Calculated properties

With PBEsol, we obtain for trinickel aluminide(001) [Pmmn] (4.3 Å film) a work function φ of 4.89 eV.